amorphous Al2O3 surface with an OH density of 7.2 nm⁻², BCl3 adsorbed, 1.11 nm² cell | transition-state theory on ωB97M-V//r2SCAN+rVV10 (remark: not checked against measurements; includes a surface proton's move; one patch of a glass that a learned potential made; the slab has a lower form) | Arrhenius parameter E_a of molecular desorption at 250 °C 1.83 eV | log10 of the rate constant for non-dissociative desorption in s⁻¹ at 150 °C -4.6 | log10 of the rate constant for non-dissociative desorption in s⁻¹ at 250 °C -0.4 | log10 of the rate constant for non-dissociative desorption in s⁻¹ at 350 °C 2.4 | log10 of the rate constant for non-dissociative desorption in s⁻¹ at 450 °C 4.4